We ran DFT (LDA) on the (11-20) surface plane of VCrTlI<sub>6</sub> in P312 (film 7.1 angstroms in thickness) and found that its largest single-site spin moment (m<sub>max</sub>) is 3.474 μ_B.
When a (110) film of Rb2MnCu2Te4 (about 8 Å thick (on the ordered crystal's own axes)) is calculated with DFT-PBEsol, the largest single-site spin moment (m<sub>max</sub>) is 3.169 μ_B.
We ran DFT-PBEsol on the (11-20) surface plane of MnYC<sub>2</sub> in P6<sub>3</sub>/mmc (film 6.7 angstroms in thickness) (remark: doubtful: the result may have an error that comes from the set-up or the analysis) and found that its largest single-site spin moment (m<sub>max</sub>) is 2.085 μ_B.
When ordered Ba<sub>0.5</sub>Sr<sub>0.5</sub>RuO<sub>3</sub> in I-42m is calculated with DFT-HSE06, the largest single-site spin moment (m<sub>max</sub>) is 1.251 μ_B.
When the (100) surface plane of GdRbTe<sub>4</sub> in P4/nbm (film 13.5 angstroms in thickness) is calculated with HSEsol, the largest single-site spin moment (m<sub>max</sub>) is 7.100 μ_B.
When CrPO<sub>5</sub> in P4/n is calculated with optPBE-vdW, the largest single-site spin moment (m<sub>max</sub>) is 1.003 μ_B.
When CuSO<sub>3</sub> in C2/m is calculated with rVV10, the largest single-site spin moment (m<sub>max</sub>) is 0.496 μ_B.
When VZrI<sub>6</sub> in P-31m is calculated with B1WC (remark: not the ground state), the largest single-site spin moment (m<sub>max</sub>) is 2.532 μ_B.
When the (010) surface plane of RhTiCoSe<sub>4</sub> in Cm (film 8.7 angstroms in thickness) is calculated with DFT-HSE06, the largest single-site spin moment (m<sub>max</sub>) is 2.349 μ_B.
When a thin (11-20)-oriented layer of CrFrSe<sub>2</sub> (ca. 8 Å thick, in the ordered crystal's own setting, outermost Fr sites occupied by Cs) is calculated with DFT-r2SCAN, the largest single-site spin moment (m<sub>max</sub>) is 3.272 μ_B.
When CrSc<sub>2</sub>F<sub>8</sub> in C2/m is calculated with DFT-PBEsol, the largest single-site spin moment (m<sub>max</sub>) is 3.180 μ_B.
When a neutral native vanadium interstitial in V<sub>2</sub>BeO<sub>6</sub> in C2 (supercell of 36 atoms) is calculated with SCAN+rVV10 (remark: doubtful: differences from other cells or methods may come from unequal k-meshes, smearings or other settings), the largest single-site spin moment (m<sub>max</sub>) is 1.177 μ_B.
We ran DFT-PBEsol on the (001) surface of KSmF4 in Pnma (15.3 Å film) and found that its largest single-site spin moment (m<sub>max</sub>) is 4.870 μ_B.
When Mn<sub>2</sub>SCl<sub>2</sub> in C2/m is calculated with rVV10, the largest single-site spin moment (m<sub>max</sub>) is 4.309 μ_B.
We ran r2SCAN+rVV10 on the (11-20) face of lanthanum zinc chromium oxide (La2ZnCrO6) in R-3 (8.3 Å film) and found that its largest single-site spin moment (m<sub>max</sub>) is 1.728 μ_B.
We ran DFT-r2SCAN on the (100) surface plane of NiMg<sub>4</sub>O<sub>5</sub> in C2/m (film 17.1 angstroms in thickness) and found that its largest single-site spin moment (m<sub>max</sub>) is 1.664 μ_B.